Formula & Space group & Case & Functional & Remark & Result \\
\hline
a-In–Ga–Zn–O with cation ratio In:Ga:Zn = 1:1:2 & - & O atom (bonded to 3 In and 1 Zn; 3.58 Å from the defect) at interstitial H (charge -1; as a hydroxyl; nearest metals Zn at 2.5 Å, Zn at 2.6 Å, Ga at 2.7 Å, In at 2.9 Å and Zn at 3.0 Å) & r2SCAN meta-GGA & not checked against measurements; a learned potential made the glass; metals trap two of the electrons, and in HSE06 such forms are almost never as stable as charge +1; includes a lasting rearrangement of the glass; without the cell's charged background, about 0.2 eV higher per unit of positive charge; with the core hole its sign may differ & initial-state O 1s binding energy relative to the average for oxygen in the defect-free film 0.20 eV; O 1s binding energy shift in the initial-state approximation, relative to the same atom without the defect -0.15 eV \\
diffusion of the O self-interstitial in bulk corundum Al2O3 & - & charge 0 & DD-PBE0 & the same calculation in r2SCAN missed its lab check & diffusion barrier 1.66 eV \\
interstitial oxygen near the interface between amorphous HfO2 and the underlying amorphous InGa3Zn2O8 & - & 6.3 Å into the amorphous InGa3Zn2O8 from interface 1, bonded to 1 Ga + 1 O at charge +1, bonded to 1 Ga + 1 In + 2 Zn at charge -2 & HISS & one site in one model; a metastable level in HSE06; includes a wider rearrangement of the stack; the defect moves or rebonds away from this site; not converged with the cell's size; its depth differs with its charge; the same calculation in HSE06 missed its lab check & Et − Ev (-1/-2), a-InGa3Zn2O8 1.89 eV \\
F-terminated α-cristobalite SiO2(101) (4.9 F nm⁻²) & - & etch step (*O)2SiF2 + HF(g) + NH3(g) → (*O)SiF3 + *OH + NH3(g) (HF breaking the Si-O back bond, with NH3 as the proton's relay; once the site has reacted with 1 HF), 1.63 nm² cell & HSE06-D3(BJ)//r2SCAN+rVV10 & not checked against measurements & co-adsorption energy of the two reactant molecules (negative if bound) -1.00 eV; overall reaction energy (isolated reactants to isolated products) -0.25 eV; ΔE_rxn (separated reactants → separated products, best site found) -0.40 eV; final-state energy relative to the separated reactants (products still adsorbed) -1.11 eV; desorption energy E_des of the volatile product 0.86 eV \\
a single Ni adatom on Rh(111) under 1.5% of biaxial tension & - & - & DFT (PBEsol) & - & closest Rh separation at the diffusion saddle point (lowest-barrier hop) 2.30 angstrom; elevation above the unadsorbed surface's outermost atom at the activated state of the easiest hop 1.77 angstrom; Bader charge at the transition state for the most favourable hop 0.16 e; adatom spin moment magnitude (Hirshfeld) at the lowest-barrier hopping saddle point 0.46 μB \\
a-In–Ga–Zn–O with cation ratio In:Ga:Zn = 2:3:1 & - & Zn atom (bonded to 4 O; 2.13 Å from the defect) at an O vacancy holding one H (charge +1; as H on metal; the missing O was bonded to 1 In, 2 Ga and 1 Zn; nearest metals Ga at 2.0 Å, Zn at 2.1 Å, In at 2.3 Å, Ga at 2.4 Å and Ga at 3.4 Å) & LAK on r2SCAN geometries & such values missed their lab check; a learned potential made the glass; includes a lasting rearrangement of the glass & electric quadrupole interaction constant C_Q(⁶⁷Zn) 21.8 MHz \\
pristine (001) facet of C54-type TiSi2 & - & surface Ti atom (bonded to 8 Si, and to Si and Br of the adsorbate; level with the adsorbate-free surface's top heavy atom; one of 2 alike) beside reacted SiBr4 (split into Br2Si (on Si and Ti) and 2 × Br (on Ti)), coverage 0.64 per nm² & r2SCAN ΔSCF on r2SCAN+rVV10 geometries & its lab check passed, but had no case like this; the thin slab distorts; the surface is metastable, as it has a lower form; its calibration, in a metal, may not carry over; other products may be lower & Ti 2p3/2 BE (vs. EF, one-point calibration to experiment) 453.78 eV \\
the gas-phase protolysis Rh(C2H4)2Cp + PH3 → Rh(C2H4)2(PH2) + CpH & - & - & transition-state theory with Eckart tunneling on PBE0-D3(BJ)//ωB97X-D3(BJ) & the same calculation in ωB97M-V missed its lab check on rates & log₁₀ of the rate coefficient in cm³ molecule⁻¹ s⁻¹ at 100 °C in the high-pressure limit -30.3; log₁₀ of the rate coefficient in cm³ molecule⁻¹ s⁻¹ at 200 °C in the high-pressure limit -26.8; log₁₀ of the rate coefficient in cm³ molecule⁻¹ s⁻¹ at 300 °C in the high-pressure limit -24.5; log₁₀ of the rate coefficient in cm³ molecule⁻¹ s⁻¹ at 400 °C in the high-pressure limit -22.9 \\
interstitial O near the interface of HfO2/SiO2 on Si(110) & - & 2.3 Å into the amorphous HfO2 from interface 3, the second interface of SiO2 with HfO2, bonded to 3 Hf + 1 O at charge 0, bonded to 2 Hf at charge -2 & TASK & one site in one model; shallow levels aren't counted & stable defect charge state q from VBM to CBM of Si -2 e \\
AlN(0001), with three F for every four top Al atoms & - & surface Al atom (bonded to 3 N, and to N of the adsorbate; 1.7 Å below the adsorbate-free surface's top heavy atom) beside intact adsorbed HNMe2, coverage 1.00 per nm² & PBEsol ΔSCF on r2SCAN+rVV10 geometries & its lab check passed, but had no case like this; the slab has an unscreened polarization field; the slab's own field lowers the top's lines by roughly 0.55 eV against the substrate's; a bond of the surface opens & binding energy offset of the aluminum 2p3/2 photoemission peak from the substrate's own peak 0.09 eV \\
monoclinic ZnGaInO4 & P2/m & lithium on the zinc site neighboring aluminum on the zinc site, with its cations ordered, net spin 1 μB at charge +1 and 0 μB at charge 0 & HISS + one-dimensional multiphonon theory with HSE06 coupling & from an extrapolated curve; other routes probably dominate; such values missed their lab check badly, and real capture can be far faster & hole capture cross-section σp at 300 K via direct multiphonon emission, defect charge q = 0 before capture 3.7e-18 cm² \\
the aqueous half-reaction [Fe(C10H12N2O8)(H2O)]⁻ + e⁻ ⇌ [Fe(C10H12N2O8)]²⁻ + H2O & - & ligand, in any protonation state: ethylenediaminetetraacetate & LC-ωPBE-D3(BJ)/SMD//B3LYP-D4 with no outer waters and a literature proton hydration energy & the same calculation in ωB97M-V/SMD missed its lab check; the method's mean absolute error on like measurements is 0.44 V & standard electrode potential vs SHE 0.36 V \\